Simulation summary

[r2SCAN+rVV10] Pnma BaCO3(101) on Pm-3m SrTiO3(100): ideal work of separation (W_sep) = 0.95 J m⁻², minimum distance across the interface d_min = 2.10 angstrom, interfacial dipole = -1.31 eV
[r2SCAN+rVV10] rhombohedral LaCuO2(01-12)/tetragonal BaTiO3(100) interface: ideal work of separation (W_sep) = 1.68 J m⁻², minimum distance across the interface d_min = 1.85 angstrom, interfacial dipole = -0.81 eV
[r2SCAN+rVV10] Fdd2 Ba3P4(110) on P-4m2 AlInAs2(100) [zincblende (110)]: ideal work of separation (W_sep) = 0.71 J m⁻², minimum distance across the interface d_min = 2.36 angstrom, interfacial dipole = -1.56 eV
[r2SCAN+rVV10] cubic ZrMo2(111)/tetragonal Zr2Ni(110) interface: ideal work of separation (W_sep) = 5.56 J m⁻², minimum distance across the interface d_min = 2.79 angstrom, Φ(ZrMo2) − Φ(Zr2Ni) = 1.34 eV
[r2SCAN+rVV10] Im-3m Ta(100) on I41/amd BaCu2O2(112) (remark: this method failed a lab check: work of separation): ideal work of separation (W_sep) = 2.85 J m⁻²
[r2SCAN+rVV10] F-43m GaP(110) on Fd-3m Co3O4(110): ideal work of separation (W_sep) = 1.85 J m⁻², minimum distance across the interface d_min = 1.93 angstrom, interfacial dipole = -0.36 eV
[r2SCAN+rVV10] tetragonal ZnSnAs2(110)/cubic BAs(110) interface: ideal work of separation (W_sep) = 1.34 J m⁻², minimum distance across the interface d_min = 2.05 angstrom, interfacial dipole = -0.64 eV
[r2SCAN+rVV10] trigonal SrSb2O6(11-20)/fluorite CaF2(110) interface: ideal work of separation (W_sep) = 0.93 J m⁻², minimum distance across the interface d_min = 2.03 angstrom, interfacial dipole = 2.05 eV
[r2SCAN+rVV10] rhombohedral GeSb2Te4(0001)/trigonal CaCd2As2(0001) interface: ideal work of separation (W_sep) = 0.51 J m⁻², minimum distance across the interface d_min = 2.97 angstrom, interfacial dipole = 0.41 eV
[r2SCAN+rVV10] tetragonal ZrO2(001)/tetragonal BaHI(001) interface: ideal work of separation (W_sep) = 0.20 J m⁻², minimum distance across the interface d_min = 3.18 angstrom, interfacial dipole = 0.03 eV
[r2SCAN+rVV10] Ta-terminated tungsten carbide-type TaN(10−12)–CuZn(110) interface: separation work = 3.40 J m⁻², metal–substrate work of adhesion W_a (not exceeding 2σ_metal) = 3.23 J m⁻², wetting angle θ = 0 deg, vertical distance across the interface = 1.78 angstrom
[r2SCAN+rVV10] orthorhombic PbZrO3(001)/PbFCl-type LaSF(001) interface: ideal work of separation (W_sep) = 1.36 J m⁻², minimum distance across the interface d_min = 2.37 angstrom, interfacial dipole = -1.54 eV
[r2SCAN+rVV10] spinel ZnAl2S4(110)/cuprite Cu2O(110) interface: ideal work of separation (W_sep) = 1.08 J m⁻², minimum distance across the interface d_min = 1.78 angstrom, interfacial dipole = 0.93 eV
[r2SCAN+rVV10] R3m GeTe(11-20) on Fddd Sc2S3(001): ideal work of separation (W_sep) = 0.42 J m⁻², minimum distance across the interface d_min = 2.46 angstrom, interfacial dipole = 0.09 eV
[r2SCAN+rVV10] β-Mo2N(101)/chalcopyrite CuInTe2(110) interface (remark: this method failed a lab check: work of separation): ideal work of separation (W_sep) = 2.80 J m⁻²
[r2SCAN+rVV10] Mo2N(101)–Ir(111) interface (remark: this method failed its lab check): separation work = 4.01 J m⁻², metal–substrate work of adhesion W_a (not exceeding 2σ_metal) = 4.01 J m⁻², wetting angle θ = 68 deg